1. ordered Cd₀.₈Mg₀.₂Se₀.₁S₀.₁Te₀.₈ (P1, triclinic): HSE06 mixing energy relative to Cd₄MgSTe₄ and Cd₄MgSeTe₄ in the Cm structure 0.143 meV atom⁻¹